DFT results

C54 TiSi<sub>2</sub>(001) slab, 6.4 Å thick film | LDA | density of states within about 0.2 eV of the Fermi energy 0.878 states/eV per atom
ordered Na<sub>0.5</sub>Li<sub>0.5</sub>Ta<sub>0.5</sub>Nb<sub>0.5</sub>O<sub>3</sub> (space group C2, #5) | PBE (remark: doubtful) | electron effective mass 3.25 m_0
Sb2S3 (space group Pnma) | PBE0 | computed E<sub>gap</sub> 2.45 eV; vs measured: band gap = 1.72 eV (stibnite)
BiTaS<sub>4</sub> (space group Cm, #8), 2D sheet, 3L | r2SCAN (remark: doubtful: the cells may differ in a second way, such as a distortion that only some of them made, so their differences needn't come from the stated change) | work function Φ 6.33 eV
Ta<sub>2</sub>W (space group Fmmm, #69) | PBEsol | density of states within about 0.2 eV of the Fermi energy 0.911 states/eV per atom | average band velocity magnitude at E<sub>F</sub> 5.685 10⁵ m/s
NaLaTe<sub>2</sub>(10-10) slab (space group R-3m, #166), 7.9 Å thick film | HSE06@PBE | ionization energy 5.62 eV
NiAs-type CrTe, bromine-on-tellurium substitution, doped with 16.7% bromine | PBEsol | density of states within about 0.4 eV of the Fermi energy 0.648 states/eV per atom | near-E<sub>F</sub> spin polarization 36.15 % | net spin magnetisation per cell 22.46 Bohr magnetons | maximum spin magnetic moment on a single atom 3.427 Bohr magnetons
ordered AlAs<sub>0.25</sub>P<sub>0.25</sub>Sb<sub>0.5</sub> (space group Pm, #6) | PBE (remark: doubtful) | average high-frequency dielectric constant 10.80 | long-wavelength refractive index n<sub>∞</sub> averaged over polarisation directions 3.286